Calculated properties

formula; space group; functional; energy separation between the two highest valence bands [eV]
CsAsPo₂; R3̄m; r²SCAN+rVV10; 0.00
CsAg2BrCl2; P21/m; r²SCAN+rVV10; 0.02